Computed values

DFT (PBEsol) predicts that diffusion of the interstitial F along the Σ3 (112)[1-10] symmetric tilt grain boundary in CsCl-type RhAl (remark: not checked against measurements) has a migration energy barrier in the [1-10] direction of 1.15 eV, a migration energy barrier in the [11-1] direction of 1.46 eV, a migration barrier along the easiest direction, referenced to bulk of 0.66 eV and a migration barrier in the easiest direction minus the bulk's, plus the segregation energy of -0.85 eV.